## Gd2MnO6 [I-42m]
DFT-PBE results
calculated band-gap energy: 0.00 eV

## monoclinic AuAgKP₃ [No. 9]
DFT-HSE06 results
calculated band-gap energy: 1.22 eV